DFT-PBEsol run on BaSrTiSnO6 [I-4] finished: theoretical E_gap = 3.1 eV
DFT (LDA) run on wurtzite InAs [P63mc], (10-10) surface, 7.4 Å film finished: E_vac − E_CBM = 4.2 eV [observed: InAs (zincblende, F-43m): electron affinity = 4.9 eV (298 K)]
LAK run on orthorhombic Ga₅P₂As₃ [Imm2] (remark: doubtful: it includes the strain energy of another functional's geometry) finished: E_form = -0.5 eV atom⁻¹
rev-vdW-DF2 run on rhombohedral BiSnSbTe₄ [R3m], 2D form, 2 ML finished: theoretical E_gap = 0.4 eV
DFT-PBE run on monoclinic Al₉Nb₂Ti [C2/m] (remark: doubtful: it includes the strain energy of another functional's geometry) finished: E_form = -0.4 eV atom⁻¹
PBE+D3(BJ) run on CdI2-type MgI₂ finished: total (electronic + ionic) dielectric constant = 7
DFT-PBE run on rhombohedral KBr [R3̄m], barium atom occupying a potassium lattice site, -2.4% equibiaxial strain parallel to (111), Ba doping level 12.5% finished: cell length a = 4.611 Å, c-axis lattice parameter = 12.36 Å, avg. dopant–NN distance (6 neighbors) = 3.285 Å, ΔV_atom/V_atom = 4.163 %
DFT-PBE run on monoclinic GeSiO₄ [P2₁] finished: atomic volume = 15 A^3/atom
DFT-PBEsol run on zinc blende HfC, neutral hafnium self-interstitial, Hf-rich environment, 32 atoms per supercell finished: ΔEf = 2.5 eV
DFT-PBEsol run on wurtzite-derived MgGeN₂, (100)-oriented surface, film 5.5 angstroms in thickness finished: E_vac − E_CBM = 3.4 eV
PBE+rVV10L run on hexagonal Pd₆Ge₂Si [P6̄] finished: average DOS within approximately ±0.4 eV of the Fermi level = 0.228 states/eV per atom
DFT-r2SCAN run on trigonal SnGe₂ [P3m1], neutral interstitial hydrogen atom, cell size N_atoms = 24 finished: displacement d_max of the most displaced host atom = 0.516 Å
DFT-PBE run on ZrTi2N3 [I4/mmm], Sn substituting for Ti, 1 in 10 finished: cell length a = 3.137 Å, c-axis lattice parameter = 13.23 Å, avg. dopant–NN distance (6 neighbors) = 2.233 Å, ΔV_atom/V_atom = 2.397 %
BLYP run on GaAlN2 [Cm] finished: theoretical E_gap = 3.0 eV
DFT-PBEsol run on Sn3SeTe2 [P-3m1] finished: cell length a = 4.373 Å, c-axis lattice parameter = 10.66 Å, crystallographic density Dx = 6.495 g cm⁻³, average nearest-neighbour interatomic distance = 3.065 Å, separation of the closest pair of atoms = 2.997 Å
DFT-PBEsol run on CoCu3 [Cmcm] finished: average DOS within approximately ±0.2 eV of the Fermi level = 0.777 states/eV per atom, spin polarization near EF = -59.18 %, maximum local spin moment = 1.548 μ_B
DFT-PBEsol run on tetragonal FeLiP [P4/nmm], (100)-oriented surface, film 9.1 angstroms in thickness (remark: doubtful) finished: average DOS within approximately ±0.2 eV of the Fermi level = 0.686 states/eV per atom
r²SCAN+rVV10 run on NbSb5O6 [I4/mmm] finished: average DOS within approximately ±0.4 eV of the Fermi level = 0.212 states/eV per atom
DFT-r2SCAN run on monoclinic AlGa₂InSb₄ [Cm] finished: atomic volume = 31 A^3/atom
DFT-PBEsol run on trigonal AlCaAs [P3m1], (112̄0)-oriented surface, film 9.9 angstroms in thickness finished: surface energy = 0.8 J/m^2
DFT-PBE run on tetragonal LiTi [P4/nmm] finished: average DOS within approximately ±0.4 eV of the Fermi level = 0.755 states/eV per atom
DFT-PBEsol run on RuNi2Si6 [Immm], neutral Si-on-Ni antisite, 36-atom cell, from the pure elements finished: ΔEf = 2.4 eV
DFT-PBEsol run on hexagonal TaN [P6̄2m], (101̄1)-oriented surface, film 4.9 angstroms in thickness finished: average nearest-neighbour interatomic distance = 2.016 Å, film thickness (nucleus to nucleus) = 4.186 Å, separation of the closest pair of atoms = 1.988 Å
revPBE run on rhombohedral CdMgS₂ [R3̄m], (112̄0)-oriented surface, film 15.2 angstroms in thickness (remark: doubtful: it includes the strain energy of another functional's geometry) finished: surface energy = 0.6 J/m^2
DFT-PBE run on monoclinic Zr₇HfN₈ [C2/m], neutral zirconium monovacancy (site 4 of 4), cell size N_atoms = 32 finished: average DOS within approximately ±0.4 eV of the Fermi level = 0.282 states/eV per atom
PET-MAD-S 1.6 (machine-learned potential) run on orthorhombic GaIn₄Sb₅ [Imm2] (remark: without LO-TO splitting) finished: highest Γ-point phonon frequency = 201 1/cm
DFT-PBE run on AuCoAs2 [P-3m1] finished: E_form = -0.1 eV atom⁻¹
MACE-MPA-0 (machine-learned potential) run on orthorhombic Ge₂Si₃ [Imm2], neutral germanium monovacancy (site 4 of 4), Ge-rich environment, 30 atoms per supercell finished: ΔEf = 2.3 eV
DFT-r2SCAN run on quaternary Heusler AlCoFeV, (110)-oriented surface, film 4.0 angstroms in thickness (remark: doubtful) finished: average DOS within approximately ±0.2 eV of the Fermi level = 0.828 states/eV per atom, spin polarization near EF = -31.65 %, maximum local spin moment = 2.189 μ_B
DFT-r2SCAN run on monoclinic ScInN₂ [Cm], neutral nitrogen monovacancy (site 3 of 6), cell size N_atoms = 36 finished: mean outward relaxation of the nearest neighbours around the defect = -0.073 Å, displacement d_max of the most displaced host atom = 0.179 Å
DFT-r2SCAN run on orthorhombic Nb₂AlScO₈ [C222] finished: atomic volume = 12 A^3/atom
HSE06@PBE run on BaSrZr2O6 [P4/mmm] finished: theoretical E_gap = 5.1 eV